Within DFT (r2SCAN), ZnBe3Mn12Nb8 (space group #10) is found to have a magnetization M of 0.00 μB per atom. Within DFT (r2SCAN), GaIn2Mg (space group #160) is found to have a magnetization M of 0.00 μB per atom. Within r²SCAN+rVV10, TiTl4O4 (space group #2) is found to have a magnetization M of 0.00 μB per atom. Cd2SeI2 (space group #36) was studied in r²SCAN+D4, where its magnetization M equals 0.00 μB per atom. NiPd2Ag (space group P4/mmm) was studied in DFT (r2SCAN), where its magnetization M equals 0.34 μB per atom. Within DFT (r2SCAN), NbTi2Zr (space group #123) is found to have a magnetization M of 0.00 μB per atom. CSb7 (space group #69) was studied in r²SCAN+rVV10, where its magnetization M equals 0.00 μB per atom. Pd11CoHf4 (space group #12) was studied in DFT (r2SCAN) (remark: the magnetic order is undecided), where its magnetization M equals 0.06 μB per atom. TiSrTeO5 (space group #11) was studied in DFT (r2SCAN), where its magnetization M equals 0.00 μB per atom. AlB3C3 (space group Pnma) was studied in DFT (r2SCAN), where its magnetization M equals 0.00 μB per atom. GaAg3SrSe4 (space group #23) was studied in DFT (r2SCAN), where its magnetization M equals 0.00 μB per atom. Within DFT (r2SCAN), ilmenite silver antimonate (space group #148) is found to have a magnetization M of 0.00 μB per atom. Al5PdFe3Li (space group #160) was studied in DFT (PBEsol) (remark: the magnetic order is undecided), where its magnetization M equals 0.21 μB per atom. Within r²SCANh, InCsSiO4 (space group #20) is found to have a magnetization M of 0.00 μB per atom. Mn5Ir3Pd4 (space group P4/mmm) was studied in DFT (r2SCAN), where its magnetization M equals 0.36 μB per atom. Within DFT (r2SCAN), barium platinate (space group #221) is found to have a magnetization M of 0.00 μB per atom. AuCo4Cu5Ca2Ge4O24 (space group #16) was studied in hybrid DFT (HSE06), where its magnetization M equals 0.05 μB per atom. Within r²SCAN+rVV10, HfInScS5 (space group #8) is found to have a magnetization M of 0.00 μB per atom. Within DFT (r2SCAN), Cu2RuCa3 (space group #11) is found to have a magnetization M of 0.00 μB per atom. TiBiSiO5 (space group #19) was studied in r²SCAN+U+rVV10 (remark: the magnetic order is undecided), where its magnetization M equals 0.12 μB per atom. Ta4Mn3Ba8O24 (space group #164) was studied in r²SCAN+U, where its magnetization M equals 0.00 μB per atom. BeB2N2 (space group #58) was studied in DFT (r2SCAN), where its magnetization M equals 0.00 μB per atom. Within hybrid DFT (HSE06), Li25MnO13 (space group C2/m) is found to have a magnetization M of 0.10 μB per atom. Within DFT (r2SCAN), MoZn2SiN4 (space group #160) is found to have a magnetization M of 0.00 μB per atom. beryllium silicate (space group #7) was studied in DFT (r2SCAN), where its magnetization M equals 0.00 μB per atom. MnLa2SrO6 (space group #62) was studied in r²SCAN+U (remark: the magnetic order is undecided), where its magnetization M equals 0.00 μB per atom. Within DFT (r2SCAN), RuCrBa2O6 (space group #166) is found to have a magnetization M of 0.00 μB per atom. Within DFT (r2SCAN), molybdenum monocarbide (space group #105) is found to have a magnetization M of 0.00 μB per atom. Within r²SCAN+rVV10, SnPb2CaTe2Se2 (space group #123) is found to have a magnetization M of 0.00 μB per atom. Within DFT (r2SCAN), Nb8Si (space group #123) is found to have a magnetization M of 0.00 μB per atom. Within r²SCAN+U, AlCo2LaO5 (space group #158) is found to have a magnetization M of 0.00 μB per atom. Be23Si5N22 (space group Pmm2) was studied in DFT (r2SCAN), where its magnetization M equals 0.00 μB per atom.